{"formula": "Ti-doped Σ3 (112)[1-10] symmetric tilt grain boundary of fcc Cu", "case": "substituting for Cu, 3.19 solute atoms per nm²", "xc": "r2SCAN meta-GGA", "shortest Ti-Cu contact [Å]": 2.47, "Bader charge on the titanium solute [e]": 1.42, "solute-induced expansion normal to the boundary (relative to the clean boundary) [Å]": 0.20}